Calculated properties

| Crystal | Space group | System | Functional | Remark | Result | expt. |
|---|---|---|---|---|---|---|
| O3-ScNaO₂ | - | wavelength: 589 | DFT-HSE06 | - | 589 nm refractive index calculated with the HSE06 hybrid functional 1.84; optical birefringence at a wavelength of 589 nm based on the HSE06 electronic structure 0.102 | - |
| Tl₂P₂S₆ | No. 71 | (110) surface plane | r2SCAN+rVV10 | - | VBM depth below vacuum 5.9 eV | - |
| TiHf₃O₈ | No. 2 | (1̄12) surface plane | DFT-r2SCAN | - | VBM depth below vacuum 7.1 eV | - |
| Pt₆ZrTb | No. 123 | - | DFT-r2SCAN | - | V/N 17 Å³ per atom | - |
| Nb₂TaC₃ | No. 12 | - | DFT-r2SCAN | - | bulk modulus B 321 GPa | - |
| ZnMg₂O₃ | No. 71 | - | DFT-r2SCAN | - | formation energy from the elements -2.5 eV per atom | - |
| Sc₃AuO₆ | No. 2 | - | DFT-HSE06 | - | theoretical E_gap 3.6 eV | - |
| CrBaN₂ | No. 64 | - | DFT-r2SCAN | - | bulk modulus B 89 GPa | - |
| ZnHgSeS | No. 160 | - | AMSET without the carriers' screening of phonons (r2SCAN's bands fitted to HSE06's, with spin-orbit coupling) | - | μh (AMSET, 600 K) 11 cm2/V·s; peak thermoelectric power factor (PF) for holes calculated with AMSET at 600 K 14.5 μW/(cm K²); thermoelectric power from AMSET for 10¹⁹ holes/cm³ at 600 K 426 μV K⁻¹; figure of merit zT at 600 K and optimal hole doping, using an assumed value of κl 0.46; hole mobility μh at 600 K along the second-highest-mobility axis (AMSET) 13 cm2/V·s; intrinsic hole–polar-phonon scattering rate at 600 K 206.1 per ps | - |
| Sc₂GeSe | No. 63 | - | DFT-r2SCAN | - | transport spin polarisation Pt (negative for minority spin) 0.00 %; minimum plasma frequency over all directions 2.26 eV; largest plasma energy ħω_p along any direction 3.37 eV; product of bulk resistivity and electron mean free path 25.5 10⁻¹⁶ Ω m²; best-axis ρλ product 18.0 10⁻¹⁶ Ω m²; resistivity times electron mean free path along the axis where the product is largest 39.0 10⁻¹⁶ Ω m² | - |
| Ca₄OF₆ | No. 137 | temperature: 300 | DFT-HSE06 | - | κL,c (300 K, BTE, HSE06) 4.40 W/mK | - |
| Al₂CuMg | No. 63 | - | DFT-r2SCAN | - | shear modulus G 54 GPa; tensile modulus 135 GPa | - |
| InScCs₂F₆ | No. 225 | - | r2SCAN+rVV10 | - | calculated density 4.54 g/cm³; energy relative to competing phases 54 meV atom⁻¹; cohesive energy (E_coh) 4.69 eV per atom | - |
| MoSc₂ | No. 129 | - | G₀W₀@r2SCAN | - | G0W0 electron lifetime at 2 eV 3.6 fs; electron inelastic mean free path λ at 2 eV in the G0W0 approximation 0.79 nm; electron inelastic mean free path λ at 5 eV in the G0W0 approximation 0.3 nm; G0W0 hole lifetime at 2 eV 3.1 fs; inelastic mean free path (IMFP) of 2 eV holes from G₀W₀ 0.8 nm | - |
| RbPbIO6 | P6322 | - | r2SCAN with independent particles and HSE06's gap, at long wavelengths | - | IPA birefringence Δn(0) in the static limit 0.104; static refractive index in the independent-particle approximation 1.79 | - |
| Re₅MoTi₄ | No. 123 | (111) surface plane | DFT-r2SCAN | - | E_surf 3.2 J m⁻² | - |
| CaGeSe₂ | No. 166 | temperature: 900, bands: hse06, carriers: holes, doping: 19 | perturbation theory (r2SCAN) | - | clamped-ion permittivity ε∞ used for AMSET transport calculations 9.5 | - |
| AlNaPH | No. 186 | temperature: 300 | DFT-PBEsol | - | lattice thermal conductivity along the most conductive direction at room temperature from the Boltzmann transport equation with PBEsol 5.17 W/mK; average lattice thermal conductivity of the isotopically pure crystal at room temperature (BTE, PBEsol) 4.25 W/mK; four-phonon scattering fraction for heat-carrying phonons at room temperature (BTE, PBEsol) 32.5 %; MFP above which phonons contribute half of κL at room temperature from the Boltzmann transport equation with PBEsol 9.7 nm; κL along a at room temperature (PBEsol, phonon BTE) 5.17 W/mK; b-axis lattice thermal conductivity κ_lat at room temperature (PBEsol, phonon BTE) 5.17 W/mK | - |
| InNi₆Ta | No. 194 | - | DFT-r2SCAN | - | second-largest principal plasma energy ħω_p as a fraction of the largest 0.95; integrated solar absorptance A_sol of an optically flat surface 38 %; luminous transmittance in daylight (10 nm film) 15 %; localized surface plasmon resonance quality factor −ε1/ε2 at 633 nm 0.06; optical reflectivity at a wavelength of 633 nm 63 %; difference in %R between polarizations (λ = 633 nm) 3 points | - |
| Ni₅Fe₄ | No. 139 | - | DFT-r2SCAN | - | calculated density 8.53 g/cm³; energy relative to competing phases 30 meV atom⁻¹; cohesive energy (E_coh) 4.74 eV per atom; density of states at the Fermi energy 0.98 per eV per atom | - |
| K₂SiAs₂ | No. 72 | - | r2SCAN+rVV10 | - | shear modulus G 12 GPa; tensile modulus 31 GPa | - |
| Sn₃Cu₃Zr₃H₂ | No. 189 | - | DFT-r2SCAN | - | formation energy from the elements -0.4 eV per atom | - |
| CdTm₂S₄ thiospinel | - | - | BSE on r2SCAN | - | S K-edge linear dichroism 0.00 Mb; energy of the first S K-edge peak below the conduction band minimum (BSE) -3.8 eV | - |
| HgAu₂Mg₃ | No. 123 | - | DFT-r2SCAN | - | magnetic moment per atom 0.0 Bohr magnetons per atom | - |
| Sr₃Ge₂O₇ | No. 139 | element: O, site: O1 | BSE on r2SCAN | - | energy of the first O K-edge peak below the conduction band minimum (BSE) -1.1 eV; O K-edge linear dichroism 4.48 Mb | - |
| ZnBiO₃ | No. 146 | - | DFT-r2SCAN | - | phononic thermal conductivity κph parallel to the crystallographic a axis at room temperature from the BTE at the r2SCAN level 2.04 W/mK; κ_lat,b (300 K, BTE, r2SCAN) 2.04 W/mK; κph ∥ c (300 K, BTE, r2SCAN) 1.90 W/mK; Λ at κ_cum/κL = 0.5 (r2SCAN phonon BTE, 300 K) 23.5 nm; isotope-pure κph at room temperature, averaged over directions (BTE, r2SCAN) 1.99 W/mK; relative weight of four-phonon processes in the scattering of heat-conducting phonons at room temperature (r2SCAN Boltzmann transport) 11.0 % | - |
| Ca₂Ge₂As₃P | No. 5 | (201̄) surface plane | DFT-r2SCAN | perhaps lowered by a distortion | E_surf 0.6 J m⁻² | - |
| CaCuSn | Imm2 | - | r2SCAN, from the Fermi surface | - | directionally averaged Drude plasma energy 3.11 eV | - |
| Sn₂O₃ | No. 148 | - | DFT-HSE06 | - | theoretical minimum direct band gap 3.48 eV | - |
| PaRb₄O₅ | No. 79 | (110) surface plane | DFT-r2SCAN | - | E_surf 0.2 J m⁻² | - |
| FeO | No. 15 | - | HSE06, on the structure from r2SCAN+U, of the electrons alone, at long wavelengths | - | refractive index n (HSE06) 2.213; birefringence Δn calculated with HSE06 0.060 | FeO (wüstite, Fm-3m): refractive index = 2.32 (at 589 nm) |
| zircon-type LuPO₄ | No. 141 | - | HSEsol | - | magnetic moment per atom 0.0 Bohr magnetons per atom | - |